Computed values

Crystal, Symmetry, Case, Functional, Result
HfTi3N4, "Cmmm, #65", -, PBE, electronic density of states near the Fermi level (within about 0.2 eV) 0.423 states/eV per atom
A15 V3Sn, "Pm-3n, #223", +0.5% biaxial strain in the (001) plane, r²SCAN, electronic density of states near the Fermi level (within about 0.2 eV) 1.293 states/eV per atom
CuNi2O3, P-3m1, -, WC, electronic density of states near the Fermi level (within about 0.2 eV) 0.492 states/eV per atom; spin polarization P close to the Fermi level 57.73 %; largest single-site spin moment (m_max) 1.219 μB
Fe3CoPtNi, P3m1, -1.5% biaxial strain in the (0001) plane, r²SCAN, electronic density of states near the Fermi level (within about 0.2 eV) 0.576 states/eV per atom; spin polarization P close to the Fermi level -59.86 %; largest single-site spin moment (m_max) 2.840 μB